formula & case & theory & normal translational energy En of Mo at time 135.08 fs [eV] & normal translational energy En of Mo at time 177.55 fs [eV] & normal translational energy En of Mo at time 237 fs [eV] \\
\hline
initially bare Mo(100), then modified (added S: 7.6 per nm²) & recoil ejection of Mo from the surface, kick along the outward normal to the Mo atom, which has 9 Mo-Mo and 4 Mo-S bonds to the surface and lies 1.25 Å below the highest atom, 0.79 nm² cell at 0 K, one trajectory after a recoil of 8.432 eV & r2SCAN molecular dynamics & 1.00 & 0.51 & 0.25 \\